Task: estimate the PBEsol result for TaMo₂ in Fmmm.
Answer: density of states within about 0.4 eV of the Fermi level 0.546 states/eV per atom

Q: What does PBEsol give for AgAuYTlO₄ in P3m1 (m/n superlattice, m = 1, n = 1)?
A: The energy of formation is -1.37 eV/atom.

Task: estimate the PET-MAD-S 1.6 (machine-learned potential) result for TaVNbCN₂ in Amm2 (m/n superlattice, m = 1, n = 1).
Answer: volume 10.9 Å³/atom

Q: What does PW91 give for Mg₂AuAgCd₂ in P6̄m2?
A: The density of states within about 0.4 eV of the Fermi level is 0.277 states/eV per atom.

Task: estimate the LDA result for AuCu3-type ThSn₃.
Answer: density of states within about 0.4 eV of the Fermi level 0.727 states/eV per atom

Task: estimate the PBE+D3(BJ) result for a 2D form of ZrTe₂ (bilayer, parallel stacking, Te over Zr).
Answer: density of states within about 0.2 eV of the Fermi level 0.321 states/eV per atom and binding energy of the two layers 0.439 J/m²

Task: estimate the LDA result for Ta₂N in R3̄m.
Answer: density of states within about 0.4 eV of the Fermi level 0.576 states/eV per atom

Q: What does PBE give for ZnHg₂STe₂ in P3m1?
A: The volume is 31.0 Å³/atom.